Relaxed structures from a DFT study of interstitial O near the interface of SiO2 on Si0.5Ge0.5(001) strained to Si

They can include metastable forms and reference structures, such as a clean host or a free molecule. Learned potentials proposed many of the starting structures, and made any amorphous part.

A periodic cell (Ge44H6O70Si89, charge -2), relaxed in r2SCAN:
209
Lattice="10.8886 0 0 0 10.8886 0 0.5626 0.159 30.5215" pbc="T T T"
O 2.823 8.232 0.116
O 8.358 2.693 0.238
Si 4.609 3.871 0.433
Si 1.626 7.197 0.62
Si 3.924 9.368 0.616
Si 1.379 1.348 0.718
Si 7.294 1.541 0.77
Si 7.482 7.399 0.768
Si 9.117 9.157 0.757
Si 9.409 3.817 0.857
O 3.205 4.504 0.892
Ge 5.586 8.268 1.946
Si 2.814 0.039 2.003
Si 8.286 5.536 2.001
Si 2.587 5.555 2.012
Ge 0.083 8.322 1.991
Ge 5.757 2.763 2.11
Si 8.27 10.842 2.135
Ge 0.084 2.682 2.18
Ge 4.169 6.809 3.331
Ge 4.181 1.426 3.398
Ge 9.675 6.838 3.445
Si 1.483 9.612 3.439
Si 1.424 4.145 3.493
Si 7.009 4.211 3.487
Si 6.846 9.589 3.489
Ge 9.596 1.313 3.571
Si 2.846 2.825 4.803
Ge 5.53 5.468 4.846
Si 2.847 8.224 4.756
Si 8.266 8.238 4.794
Ge 5.498 0.03 4.894
Si 8.292 2.813 4.866
Ge 10.97 5.444 4.932
Ge 0.126 10.85 4.942
Ge 1.536 1.421 6.248
Ge 1.549 6.857 6.237
Ge 6.96 6.859 6.241
Si 4.12 9.532 6.248
Ge 6.947 1.423 6.257
Si 4.164 4.117 6.252
Si 9.601 4.085 6.316
Si 9.581 9.515 6.274
Si 2.838 5.442 7.647
Si 8.246 5.427 7.644
Ge 5.548 8.241 7.644
Ge 11.005 8.211 7.646
Si 2.808 10.87 7.641
Si 8.261 10.882 7.641
Ge 5.554 2.802 7.658
Ge 11.018 2.773 7.682
Ge 4.153 1.379 9.022
Ge 9.615 6.793 9.032
Ge 9.599 1.368 9.071
Si 1.531 4.102 9.063
Si 6.952 4.11 9.074
Ge 4.17 6.829 9.069
Si 1.489 9.549 9.057
Si 6.934 9.568 9.057
Si 2.863 2.767 10.45
Si 2.828 8.235 10.45
Si 8.276 8.195 10.394
Ge 5.53 10.899 10.441
Si 8.277 2.777 10.468
Ge 5.57 5.426 10.478
Ge 11.01 5.399 10.451
Ge 10.992 10.85 10.48
Ge 1.545 1.362 11.849
Ge 1.532 6.787 11.842
Si 9.573 9.485 11.827
Si 4.142 9.585 11.848
Ge 6.904 1.408 11.874
Si 4.199 4.074 11.874
Si 9.64 4.078 11.877
Ge 6.993 6.822 11.863
Ge 11.051 2.744 13.246
Si 2.886 5.409 13.243
Ge 10.946 8.126 13.199
Ge 5.568 8.263 13.183
Si 8.201 10.804 13.172
Si 8.318 5.415 13.274
Si 2.842 10.887 13.312
Ge 5.544 2.799 13.369
Ge 9.591 1.251 14.494
Si 1.445 9.446 14.549
Si 1.577 4.078 14.642
Ge 4.248 6.858 14.604
Si 7.009 4.148 14.735
Ge 9.625 6.781 14.744
Si 6.898 9.543 14.669
Ge 4.147 1.398 14.816
Si 10.915 10.713 15.846
Si 8.359 2.658 15.957
Si 2.791 8.174 15.951
Ge 11.115 5.389 16.076
Ge 5.802 5.711 16.092
Si 8.26 8.242 16.06
Si 3.009 3.004 16.198
Ge 5.6 10.891 16.171
O 1.069 0.868 16.571
Si 10.07 3.607 17.227
Si 4.221 4.609 17.333
Si 7.306 1.157 17.409
Si 1.826 6.578 17.368
Si 3.973 9.588 17.355
Si 9.424 9.751 17.358
Si 0.798 2.004 17.689
O 2.293 2.65 17.699
Ge 6.949 7.163 17.741
O 3.063 5.639 17.913
O 8.401 10.924 17.929
H 3.072 10.52 18.095
O 5.004 3.97 18.621
H 9.663 3.978 18.596
O 6.797 1.991 18.73
O 1.114 7.211 18.698
O 9.982 8.96 18.701
Si 5.352 8.521 18.859
O 11.228 1.219 19.036
Si 6.312 3.396 19.362
O 7.544 4.459 19.418
Si 10.639 7.66 19.421
O 9.605 6.399 19.455
Si 8.016 6.017 19.615
O 5.956 9.809 19.721
O 4.79 7.491 20.032
Si 10.941 1.218 20.611
O 5.835 3.111 20.872
O 11.064 8.111 20.924
O 9.353 1.142 20.985
O 0.675 2.576 21.202
O 7.765 6.312 21.217
Si 5.671 10.365 21.213
O 0.736 10.758 21.217
O 4.69 0.756 21.288
O 3.266 2.911 21.567
Si 4.6 7.631 21.632
Si 4.743 2.311 21.739
O 7.075 10.83 21.841
O 1.608 4.943 21.891
Si 10.986 9.418 21.868
O 3.072 7.238 21.988
Si 8.626 0.216 22.109
Si 1.788 3.324 22.086
O 4.965 9.16 22.052
O 9.412 9.692 22.166
O 5.547 6.626 22.471
Si 7.054 6.076 22.652
Si 2.355 6.046 22.808
O 7.052 4.514 23.12
O 0.89 9.155 23.247
O 5.276 2.48 23.264
O 8.747 0.946 23.536
O 1.503 2.847 23.603
O 3.487 5.198 23.595
O 7.749 6.937 23.839
O 1.378 6.673 23.927
Si 6.265 3.466 24.088
H 1.95 3.272 24.341
Si 0.728 8.065 24.426
O 10.06 7.8 24.664
Si 8.162 1.19 25.013
O 7.252 2.534 24.967
O 5.384 4.349 25.119
Si 3.976 5.126 25.123
Si 8.666 7.192 25.146
O 7.308 10.772 25.497
O 4.145 6.606 25.73
O 1.401 8.599 25.777
O 2.804 4.28 25.86
O 8.904 5.775 25.905
O 9.446 1.452 25.956
O 8.031 8.289 26.162
O 5.529 8.819 26.262
H 2.902 10.546 26.356
Si 6.997 9.499 26.47
O 0.895 2.668 26.665
Si 4.622 7.625 26.901
Si 2.205 9.395 26.939
Si 10.274 2.224 27.105
Si 2.17 3.539 27.154
O 9.473 3.599 27.427
Si 9.136 5.187 27.401
O 3.308 8.337 27.531
O 3.315 2.56 27.734
O 5.52 4.037 27.777
O 5.574 1.284 27.976
O 5.454 6.722 27.969
O 7.084 10.036 28
O 10.381 6.01 28.058
O 1.165 9.928 28.058
O 1.767 4.663 28.23
O 7.756 5.416 28.197
O 10.422 1.168 28.319
Si 4.816 2.671 28.326
Si 6.176 5.358 28.49
Si 6.26 0.17 28.965
Si 0.675 5.518 29.075
Si 11.116 10.787 29.074
O 9.997 9.806 29.71
O 1.446 6.741 29.786
O 5.126 10.231 29.778
O 4.814 2.807 29.928
H 7.728 7.302 29.862
O 7.262 0.954 29.951
O 10.848 4.531 30.113
O 5.959 5.181 30.083
O 1.092 0.449 30.306
H 2.569 2.449 30.302

A periodic cell (Ge44H6O70Si89, charge -2), relaxed in r2SCAN:
209
Lattice="10.8886 0 0 0 10.8886 0 0.5626 0.159 30.5215" pbc="T T T"
O 8.435 2.731 0.21
Si 1.509 7.335 0.308
Si 3.902 9.39 0.588
Si 1.334 1.307 0.719
Si 7.359 1.585 0.736
Si 4.514 4.06 0.694
Si 9.125 9.15 0.742
Si 9.452 3.889 0.831
O 2.062 5.893 0.792
Si 7.494 7.394 0.768
Ge 0.121 8.3 1.943
Ge 5.576 8.256 1.907
Si 2.819 0.038 2
Si 2.946 5.203 2.006
Si 8.294 5.536 2.016
Ge 5.831 2.76 2.1
Si 8.287 10.849 2.102
Ge 0.104 2.699 2.156
Ge 4.213 6.777 3.318
Ge 4.248 1.393 3.375
Ge 9.74 6.81 3.415
Si 1.513 9.576 3.414
Ge 9.622 1.31 3.543
Si 1.556 4.028 3.478
Si 7.055 4.192 3.513
Si 6.877 9.563 3.45
Si 2.877 8.187 4.738
Si 2.917 2.729 4.836
Si 8.313 8.215 4.761
Si 8.341 2.792 4.874
Ge 0.179 5.398 4.862
Ge 5.57 5.452 4.854
Ge 0.151 10.826 4.908
Ge 5.548 10.879 4.879
Ge 6.981 1.399 6.248
Ge 1.584 6.825 6.22
Ge 7.016 6.841 6.231
Si 4.16 9.497 6.228
Ge 1.568 1.357 6.254
Si 4.206 4.09 6.252
Si 9.681 4.069 6.287
Si 9.607 9.497 6.252
Si 2.872 5.417 7.64
Si 8.311 5.402 7.623
Ge 0.147 8.187 7.623
Ge 5.591 8.216 7.631
Si 2.85 10.824 7.641
Si 8.293 10.86 7.632
Ge 0.175 2.744 7.675
Ge 5.595 2.777 7.657
Ge 4.185 1.354 9.015
Ge 9.65 6.777 9.025
Ge 9.631 1.347 9.061
Si 1.567 4.081 9.06
Si 7.002 4.093 9.057
Ge 4.206 6.808 9.057
Si 1.52 9.514 9.051
Si 6.966 9.55 9.05
Si 2.897 2.744 10.445
Ge 11.042 5.381 10.445
Si 2.859 8.204 10.446
Si 8.306 8.176 10.387
Ge 5.561 10.879 10.438
Si 8.313 2.758 10.461
Ge 5.609 5.404 10.462
Ge 11.025 10.827 10.468
Ge 1.57 1.346 11.842
Ge 1.558 6.767 11.845
Si 9.6 9.47 11.82
Si 4.164 9.569 11.842
Ge 6.932 1.395 11.868
Si 4.229 4.061 11.865
Si 9.665 4.066 11.873
Ge 7.018 6.808 11.857
Ge 11.075 2.73 13.241
Si 2.915 5.392 13.242
Ge 10.966 8.111 13.2
Ge 5.588 8.248 13.179
Si 8.229 10.791 13.166
Si 8.34 5.404 13.271
Si 2.865 10.874 13.308
Ge 5.57 2.79 13.364
Ge 9.612 1.243 14.491
Si 1.461 9.439 14.547
Si 1.597 4.066 14.641
Ge 4.264 6.849 14.605
Si 7.029 4.144 14.736
Ge 9.638 6.771 14.75
Si 6.918 9.535 14.661
Ge 4.166 1.394 14.808
Si 10.929 10.704 15.848
Si 8.382 2.652 15.953
Si 2.803 8.165 15.951
Ge 11.132 5.378 16.077
Ge 5.815 5.705 16.099
Si 8.263 8.232 16.066
Si 3.025 2.993 16.201
Ge 5.623 10.89 16.157
O 1.075 0.852 16.593
Si 10.087 3.596 17.234
Si 4.231 4.602 17.337
Si 3.982 9.605 17.332
Si 7.323 1.158 17.404
Si 1.834 6.573 17.376
Si 9.431 9.744 17.354
Si 0.814 1.992 17.709
O 2.309 2.637 17.701
Ge 6.936 7.174 17.755
O 3.072 5.633 17.916
O 8.415 10.923 17.927
H 3.079 10.544 18.058
O 5.012 3.969 18.63
H 9.663 3.98 18.595
O 6.813 1.999 18.72
O 1.116 7.198 18.707
O 9.994 8.957 18.696
Si 5.33 8.549 18.86
O 0.374 1.217 19.069
Si 6.324 3.396 19.366
O 7.548 4.468 19.428
Si 10.638 7.656 19.423
O 9.598 6.4 19.457
Si 8.008 6.029 19.623
O 5.935 9.829 19.734
O 4.707 7.539 20.016
Si 10.939 1.217 20.639
O 5.854 3.098 20.876
O 11.043 8.11 20.931
O 9.34 1.151 20.974
O 0.669 2.57 21.246
O 7.747 6.342 21.221
Si 5.638 10.39 21.223
O 4.652 0.778 21.303
O 0.702 10.749 21.267
O 3.267 2.958 21.536
Si 4.538 7.662 21.62
Si 4.732 2.337 21.739
O 7.036 10.88 21.85
O 1.595 4.944 21.945
Si 10.924 9.405 21.884
O 3.02 7.261 22.012
Si 8.596 0.235 22.096
Si 1.796 3.325 22.108
O 4.927 9.183 22.055
O 9.342 9.687 22.13
O 5.492 6.639 22.42
Si 7.002 6.124 22.643
Si 2.338 6.059 22.851
O 7.003 4.571 23.131
O 5.239 2.529 23.271
O 0.753 9.123 23.299
O 8.759 0.962 23.524
O 1.569 2.813 23.622
O 3.491 5.245 23.644
O 7.645 7.023 23.832
O 1.353 6.669 23.971
Si 6.232 3.512 24.097
H 2.016 3.242 24.359
Si 0.631 8.022 24.471
O 9.99 7.654 24.739
O 7.254 2.581 24.931
Si 8.13 1.22 24.981
O 5.367 4.359 25.172
Si 3.954 5.133 25.181
Si 8.522 7.21 25.178
O 7.219 10.823 25.409
O 4.105 6.6 25.827
O 1.282 8.59 25.817
O 2.779 4.247 25.867
O 9.381 1.448 25.98
O 8.566 5.779 25.951
O 7.961 8.384 26.156
O 5.454 8.87 26.235
H 2.782 10.579 26.249
Si 6.905 9.589 26.427
O 0.757 2.784 26.698
Si 4.558 7.7 26.932
Si 2.114 9.451 26.908
Si 10.158 2.27 27.134
Si 2.038 3.648 27.179
O 9.284 3.606 27.439
Si 8.894 5.184 27.427
O 3.241 8.435 27.518
O 3.102 2.683 27.917
O 5.238 4.221 27.932
O 6.96 10.232 27.916
O 10.139 6.055 27.999
O 1.107 10.031 28.029
O 1.627 4.89 28.116
O 5.395 6.89 28.067
O 5.402 1.5 28.179
O 7.571 5.373 28.325
O 10.349 1.23 28.36
Si 4.588 2.854 28.541
Si 5.995 5.487 28.637
Si 6.197 0.314 28.978
Si 11.399 5.708 28.967
Si 11.039 10.823 29.074
O 1.184 7.084 29.497
O 9.937 9.803 29.679
O 5.139 10.305 29.806
O 7.282 1.042 29.916
H 7.787 7.273 29.857
O 4.55 3.074 30.138
O 10.842 4.723 30.108
O 5.76 5.381 30.236
H 2.478 2.383 30.261
O 0.999 0.412 30.35
O 3.336 8.49 30.503

A periodic cell (Ge44H6O70Si89), relaxed in r2SCAN:
209
Lattice="10.8886 0 0 0 10.8886 0 0.5626 0.159 30.5215" pbc="T T T"
Si 1.528 7.264 0.082
Si 3.559 4.925 0.215
O 8.347 2.79 0.297
Si 3.904 9.341 0.587
Si 1.427 1.126 0.675
Si 7.171 1.722 0.745
Si 9.134 9.167 0.73
Si 9.459 3.918 0.798
Si 7.555 7.334 0.786
Ge 0.191 8.15 1.891
Ge 5.626 8.187 1.891
Ge 0.255 2.704 1.994
Si 8.238 0.024 2.092
Si 8.324 5.488 2.092
Si 2.832 10.78 2.092
Ge 5.553 2.888 2.247
Si 3.74 4.643 2.42
Ge 9.771 1.285 3.433
Si 1.741 3.895 3.45
Ge 4.436 6.685 3.425
Ge 9.838 6.716 3.432
Si 1.561 9.383 3.44
Ge 4.287 1.222 3.484
Si 6.952 9.49 3.453
Si 7.106 4.093 3.58
Ge 0.345 5.308 4.823
Si 2.97 8.047 4.781
Si 8.417 8.135 4.781
Si 2.954 2.57 4.931
Si 8.477 2.691 4.858
Ge 0.216 10.745 4.862
Ge 5.646 10.758 4.937
Ge 5.754 5.405 5.006
Ge 7.078 1.329 6.246
Ge 1.598 1.222 6.308
Si 4.282 4.011 6.275
Si 9.807 4.002 6.261
Ge 1.661 6.726 6.261
Ge 7.157 6.803 6.327
Si 4.245 9.395 6.266
Si 9.689 9.455 6.257
Ge 0.227 8.123 7.637
Ge 0.247 2.66 7.704
Ge 5.692 2.705 7.671
Si 2.959 5.342 7.692
Si 8.459 5.343 7.663
Ge 5.677 8.142 7.697
Si 2.929 10.735 7.684
Si 8.375 10.81 7.669
Ge 4.268 1.295 9.028
Ge 9.706 1.292 9.103
Si 1.629 4.009 9.094
Si 7.086 4.04 9.075
Ge 4.29 6.737 9.103
Ge 9.761 6.724 9.073
Si 1.586 9.441 9.092
Si 7.031 9.506 9.092
Si 8.379 8.118 10.422
Si 2.976 2.68 10.473
Si 8.382 2.704 10.506
Ge 0.239 5.331 10.492
Ge 5.695 5.354 10.5
Si 2.93 8.135 10.495
Ge 0.215 10.786 10.505
Ge 5.628 10.846 10.481
Si 9.664 9.436 11.843
Ge 1.631 1.312 11.881
Ge 6.976 1.368 11.905
Si 4.296 4.024 11.893
Si 9.73 4.03 11.914
Ge 1.614 6.724 11.897
Ge 7.075 6.774 11.897
Si 4.233 9.53 11.883
Ge 11.016 8.071 13.239
Ge 5.644 8.204 13.226
Si 8.281 10.765 13.19
Ge 0.248 2.69 13.29
Si 2.98 5.359 13.293
Si 8.404 5.381 13.319
Ge 5.629 2.763 13.403
Si 2.927 10.848 13.352
Ge 9.651 1.221 14.517
Si 1.503 9.411 14.577
Si 1.643 4.043 14.694
Ge 4.314 6.821 14.653
Si 6.97 9.513 14.688
Ge 4.225 1.379 14.841
Si 7.072 4.128 14.777
Ge 9.69 6.751 14.799
Si 10.977 10.697 15.875
Si 8.432 2.636 15.986
Si 2.835 8.136 15.992
Ge 11.178 5.362 16.131
Si 8.306 8.215 16.11
Ge 5.855 5.691 16.152
Ge 5.678 10.878 16.179
Si 3.069 2.963 16.256
O 1.122 0.879 16.563
Si 10.126 3.584 17.282
Si 4.005 9.62 17.326
Si 7.364 1.156 17.442
Si 4.265 4.586 17.387
Si 9.48 9.739 17.389
Si 1.86 6.567 17.451
Si 0.848 1.967 17.735
O 2.348 2.609 17.746
Ge 6.952 7.193 17.8
O 3.1 5.614 17.948
O 8.452 10.912 17.938
H 3.089 10.583 17.999
H 9.676 3.974 18.631
O 6.861 2.011 18.74
O 5.053 3.963 18.667
O 10.038 8.95 18.716
O 1.136 7.183 18.779
Si 5.327 8.591 18.879
O 0.365 1.127 19.034
Si 6.365 3.399 19.412
O 7.577 4.485 19.468
O 9.604 6.412 19.508
Si 10.654 7.66 19.489
Si 8.015 6.05 19.673
O 5.915 9.882 19.735
O 4.654 7.591 19.998
Si 10.917 1.227 20.611
O 9.315 1.195 20.929
O 5.882 3.088 20.906
O 11.006 8.151 20.992
O 0.665 2.615 21.102
O 7.691 6.416 21.236
Si 5.593 10.449 21.225
O 4.591 0.826 21.296
O 0.668 10.79 21.307
O 3.249 3.048 21.447
Si 4.457 7.724 21.603
Si 4.686 2.387 21.729
O 1.519 5.015 21.79
O 6.988 10.96 21.837
Si 10.862 9.463 21.933
Si 1.758 3.402 21.985
O 2.922 7.357 21.963
O 4.878 9.234 22.039
Si 8.549 0.326 22.079
O 9.281 9.77 22.144
O 5.393 6.678 22.385
Si 6.907 6.201 22.645
Si 2.213 6.127 22.742
O 6.923 4.648 23.119
O 5.142 2.604 23.272
O 0.637 9.179 23.37
O 8.698 1.119 23.476
O 1.498 2.894 23.495
O 3.363 5.291 23.52
O 7.493 7.127 23.839
O 1.196 6.686 23.862
Si 6.127 3.608 24.084
H 1.925 3.333 24.237
Si 0.493 8.007 24.471
O 9.854 7.645 24.757
Si 8.04 1.338 24.929
O 7.158 2.697 24.933
O 5.231 4.484 25.115
Si 3.812 5.247 25.061
Si 8.358 7.298 25.196
O 7.122 10.933 25.294
O 3.927 6.755 25.629
O 2.624 4.388 25.763
O 1.148 8.495 25.85
O 9.253 1.5 25.986
O 8.327 5.862 25.973
O 5.316 9.048 26.025
O 7.824 8.515 26.147
H 2.55 10.599 26.073
Si 6.759 9.74 26.328
O 0.594 2.891 26.609
Si 4.458 7.845 26.706
Si 1.98 9.477 26.828
Si 10.037 2.337 27.118
Si 1.868 3.778 27.055
O 9.145 3.662 27.449
Si 8.719 5.233 27.418
O 3.189 8.55 27.432
O 5.417 7.027 27.721
O 2.928 2.806 27.789
O 5.096 4.349 27.836
O 6.721 10.448 27.803
O 1.449 5.018 27.995
O 9.946 6.138 27.965
O 1.02 10.079 27.985
O 10.298 1.299 28.353
O 5.171 1.695 28.44
O 7.429 5.395 28.377
Si 4.34 3.078 28.524
Si 5.848 5.657 28.462
Si 11.24 5.814 28.878
Si 6.059 0.446 28.994
Si 10.963 10.858 29.039
O 0.965 7.231 29.405
O 9.867 9.826 29.668
O 7.211 1.122 29.914
H 7.889 7.151 29.887
O 5.133 10.336 29.869
O 4.042 3.612 30.028
O 5.396 5.82 30.013
O 10.741 4.815 30.053
H 2.87 1.833 30.174
O 0.918 0.375 30.355
O 3.317 8.503 30.446
O 2.763 5.943 30.503

A periodic cell (Ge44H6O70Si89), relaxed in r2SCAN:
209
Lattice="10.8886 0 0 0 10.8886 0 0.5626 0.159 30.5215" pbc="T T T"
O 8.43 2.724 0.218
Si 1.503 7.326 0.291
Si 3.904 9.386 0.569
Si 1.321 1.29 0.698
Si 7.349 1.577 0.719
Si 4.506 4.052 0.668
Si 7.487 7.375 0.745
Si 9.12 9.142 0.735
Si 9.453 3.887 0.808
O 2.043 5.892 0.81
Ge 5.577 8.242 1.895
Ge 0.117 8.293 1.932
Si 2.818 0.035 1.989
Si 2.944 5.193 1.995
Si 8.296 5.533 2.01
Ge 0.106 2.696 2.139
Ge 5.826 2.759 2.083
Si 8.282 10.847 2.093
Ge 4.213 6.767 3.306
Ge 4.252 1.388 3.362
Ge 9.747 6.802 3.403
Si 1.504 9.576 3.402
Si 6.872 9.556 3.442
Ge 9.627 1.306 3.522
Si 1.554 4.018 3.473
Si 7.044 4.185 3.501
Si 2.878 8.187 4.728
Si 2.919 2.721 4.837
Ge 5.564 5.451 4.844
Si 8.32 8.201 4.761
Si 8.344 2.781 4.864
Ge 0.189 5.404 4.852
Ge 0.149 10.832 4.895
Ge 5.551 10.886 4.868
Ge 1.56 1.353 6.244
Ge 6.976 1.4 6.239
Si 4.208 4.091 6.247
Ge 1.581 6.829 6.211
Ge 7.001 6.835 6.216
Si 4.165 9.507 6.214
Si 9.617 9.502 6.244
Si 9.687 4.076 6.266
Si 2.878 5.432 7.643
Si 8.316 5.414 7.621
Ge 0.152 8.184 7.625
Ge 5.593 8.216 7.627
Si 2.853 10.835 7.641
Si 8.302 10.873 7.635
Ge 0.181 2.745 7.667
Ge 5.601 2.777 7.657
Ge 4.191 1.361 9.012
Ge 9.662 6.778 9.026
Si 6.96 9.556 9.047
Ge 9.647 1.353 9.062
Si 1.561 4.088 9.057
Si 6.998 4.101 9.059
Ge 4.219 6.813 9.057
Si 1.516 9.521 9.053
Si 2.9 2.749 10.445
Si 8.308 8.177 10.39
Ge 5.563 10.897 10.445
Si 8.318 2.759 10.47
Ge 5.614 5.422 10.471
Ge 11.042 5.391 10.451
Si 2.863 8.205 10.454
Ge 11.034 10.846 10.476
Ge 1.549 6.78 11.85
Si 9.604 9.485 11.816
Ge 1.57 1.363 11.851
Ge 6.925 1.408 11.873
Si 4.233 4.075 11.867
Si 9.672 4.073 11.881
Ge 7.017 6.821 11.866
Si 4.178 9.576 11.853
Ge 10.964 8.118 13.21
Ge 5.593 8.249 13.197
Si 8.229 10.809 13.173
Ge 11.077 2.732 13.262
Si 2.918 5.412 13.256
Si 8.349 5.42 13.285
Si 2.872 10.892 13.319
Ge 5.573 2.799 13.372
Ge 9.613 1.252 14.503
Ge 4.275 6.853 14.621
Si 1.463 9.448 14.551
Si 1.598 4.077 14.655
Si 7.03 4.152 14.743
Si 6.923 9.542 14.668
Ge 4.181 1.4 14.818
Ge 9.648 6.78 14.764
Si 10.94 10.721 15.862
Si 8.384 2.661 15.968
Si 2.806 8.17 15.96
Ge 11.133 5.383 16.096
Ge 5.821 5.711 16.118
Si 8.267 8.236 16.082
Si 3.029 2.994 16.216
Ge 5.626 10.892 16.17
O 1.087 0.882 16.578
Si 10.09 3.601 17.254
Si 3.979 9.613 17.343
Si 7.323 1.166 17.419
Si 4.238 4.601 17.354
Si 1.836 6.582 17.391
Si 9.444 9.75 17.37
Si 0.819 1.995 17.726
O 2.311 2.649 17.709
Ge 6.939 7.185 17.774
O 3.075 5.635 17.904
O 8.42 10.929 17.914
H 3.064 10.565 18.032
O 5.019 3.97 18.637
H 9.659 3.993 18.608
O 6.814 2.004 18.724
O 1.121 7.208 18.714
O 10.006 8.96 18.698
Si 5.324 8.559 18.877
O 0.367 1.194 19.059
Si 6.328 3.4 19.386
O 7.552 4.474 19.415
O 9.603 6.407 19.449
Si 10.645 7.662 19.443
Si 8.02 6.027 19.641
O 5.933 9.841 19.729
O 4.701 7.54 20.012
Si 10.945 1.212 20.642
O 5.863 3.102 20.888
O 11.046 8.114 20.943
O 9.347 1.15 20.972
O 0.684 2.576 21.209
O 7.755 6.337 21.227
Si 5.642 10.395 21.23
O 4.658 0.783 21.302
O 0.713 10.749 21.268
O 3.275 2.966 21.53
Si 4.535 7.66 21.623
Si 4.734 2.339 21.751
O 7.045 10.878 21.843
O 1.596 4.946 21.935
Si 10.933 9.412 21.902
O 3.018 7.262 22.009
O 4.932 9.18 22.048
Si 8.602 0.239 22.102
Si 1.799 3.328 22.095
O 9.351 9.693 22.139
O 5.493 6.631 22.405
Si 6.999 6.118 22.65
Si 2.337 6.058 22.849
O 7.004 4.566 23.135
O 5.239 2.527 23.281
O 0.761 9.124 23.313
O 8.757 0.972 23.525
O 1.556 2.804 23.602
O 3.492 5.243 23.639
O 7.635 7.023 23.834
O 1.355 6.665 23.971
Si 6.233 3.51 24.107
H 2.004 3.224 24.343
Si 0.629 8.014 24.477
O 9.987 7.645 24.732
O 7.251 2.579 24.946
Si 8.124 1.217 24.983
O 5.366 4.362 25.178
Si 3.949 5.128 25.176
Si 8.52 7.204 25.176
O 7.214 10.815 25.403
O 4.089 6.591 25.835
O 1.27 8.572 25.834
O 2.776 4.232 25.858
O 8.56 5.77 25.948
O 9.37 1.431 25.994
O 7.962 8.374 26.16
O 5.452 8.861 26.23
H 2.763 10.577 26.247
Si 6.903 9.578 26.414
O 0.75 2.77 26.698
Si 4.551 7.696 26.928
Si 2.108 9.442 26.907
Si 10.151 2.26 27.135
Si 2.032 3.636 27.164
Si 8.885 5.174 27.42
O 9.283 3.599 27.453
O 3.242 8.438 27.527
O 3.091 2.674 27.919
O 5.231 4.215 27.934
O 6.958 10.22 27.91
O 10.125 6.051 28.002
O 1.109 10.017 28.046
O 1.622 4.878 28.108
O 5.386 6.888 28.073
O 5.4 1.496 28.175
O 7.567 5.367 28.329
O 10.347 1.226 28.375
Si 4.579 2.846 28.528
Si 5.99 5.485 28.624
Si 11.396 5.701 28.945
Si 6.196 0.306 28.956
Si 11.03 10.81 29.068
O 1.182 7.075 29.49
O 9.924 9.787 29.682
H 7.788 7.258 29.836
O 5.139 10.303 29.803
O 7.277 1.024 29.914
O 4.537 3.06 30.134
O 10.85 4.725 30.108
H 2.463 2.358 30.235
O 5.755 5.377 30.233
O 0.97 0.381 30.375
O 3.335 8.48 30.518
